DFT results

HSE06 hybrid DFT run on La₂Se₃ (space group #11) finished: onset of the high-absorption region (α ≥ 10/μm) = 2.803 eV, R(589 nm) = 27.39 %, refractive index at 589 nm = 3.191, imaginary refractive index (589 nm) = 0.123, refractive index at 193 nm = 2.096, imaginary refractive index (193 nm) = 2.218
RS-DDH run on Al2SSe2 (space group I41md) finished: onset of the high-absorption region (α ≥ 10/μm) = 5.332 eV, R(589 nm) = 13.26 %, refractive index at 589 nm = 2.145, imaginary refractive index (589 nm) = 0.000, refractive index at 193 nm = 3.416, imaginary refractive index (193 nm) = 1.167